Computed values

Q: What does r2SCAN give for the Ta_Ru-N_i pair in ruthenium metal (Ru) (space group P6$_{3}$/mmc) (96-site supercell) (remark: not checked against measurements)?
A: The binding energy (of the most stable configuration found, positive if they attract) is 0.586 eV.